## Al2 Ga4 In1 P4 Sb3 (Cm)
vdW-DF-C09 results
remark: doubtful: it includes the strain energy of another functional's geometry
mixing enthalpy with respect to Cm InGa6P4Sb3 and Cm InAl6P4Sb3: -8.726 meV atom⁻¹